DFT results

crystal	case	theory	remark	bond strength (BDE, 0 K) [eV]
the gas-phase dissociation Ru(allyl)Br(CO)2 → Ru(allyl)(CO)2 + Br	-	PBE0-D3(BJ)//ωB97X-D3(BJ)	not checked against measurements	2.60
gas-phase dissociation AlMe2(CF3) → AlMe(CF3) + CH3	-	ωB97M-V//ωB97X-D3(BJ)	not checked against measurements	3.67
gas-phase dissociation Se(SiMe3)Cl → Se(SiMe3) + Cl	-	r2SCAN-D4//ωB97X-D3(BJ)	not checked against measurements	2.64
gas-phase dissociation Hf(NMe2)(OH)2 → Hf(NMe2)(OH) + OH	-	r2SCAN-D4//ωB97X-D3(BJ)	not checked against measurements	5.85
the gas-phase dissociation (SiMe2OMe)2O → CH3OSi(CH3)2OSi(CH3)2OCH2 + H	parent molecule: 1,3-dimethoxytetramethyldisiloxane	B2GP-PLYP-D3(BJ)//ωB97X-D3(BJ)	not checked against measurements	3.98
the gas-phase dissociation GaCl2Br → GaCl2 + Br	-	CCSD(T)//ωB97X-D3(BJ)	not checked against measurements	3.58
the gas-phase dissociation NbCl5(PH3) → NbCl5 + PH3	-	ωB97M-V//ωB97X-D3(BJ)	not checked against measurements	0.54
the gas-phase dissociation Ba(OH)2 → Ba(OH) + OH	-	r2SCAN-D4//ωB97X-D3(BJ)	not checked against measurements	4.43
gas-phase dissociation MnCpF → MnF + Cp	-	r2SCAN-D4//ωB97X-D3(BJ)	not checked against measurements	3.09
unimolecular gas-phase decomposition of Rh(PF<sub>3</sub>)<sub>4</sub> to Rh(PF<sub>3</sub>)<sub>3</sub> + PF<sub>3</sub>	-	r2SCAN-D4//ωB97X-D3(BJ)	not checked against measurements	1.46
splitting of CrBr(g) into atomic chromium and atomic bromine	-	ωB97M-V//ωB97X-D3(BJ)	not checked against measurements; includes a large, rough spin-orbit shift	3.27
gas-phase dissociation GeMe3(NHMe) → GeMe2(NHMe) + CH3	-	ωB97M-V//ωB97X-D3(BJ)	not checked against measurements	3.31